ωB97M-V//ωB97X-D3(BJ) gives gaseous SiH2(dmp) (name: (3-dimethylaminopropyl)dihydridosilicon) (remark: not checked against measurements) an adiabatic electron affinity of 1.22 eV.
ωB97M-V//ωB97X-D3(BJ) gives gaseous GeF3(NHMe2) (name: (dimethylamine)trifluorogermanium) (remark: not checked against measurements) an adiabatic electron affinity (the anion is in loosely held pieces) of 3.31 eV.
B2GP-PLYP-D3(BJ)//ωB97X-D3(BJ) gives gaseous ZrEtCl2 (name: dichloro(ethyl)zirconium) (remark: not checked against measurements; a ground state's spin is unsure) an adiabatic electron affinity (the anion is rearranged) of 0.99 eV and an anion vertical detachment energy (the anion is rearranged) of 1.11 eV.
ωB97M-V//ωB97X-D3(BJ) gives gaseous TiCl2(OPh) (name: dichloro(phenoxo)titanium) (remark: not checked against measurements) an adiabatic electron affinity of 1.79 eV.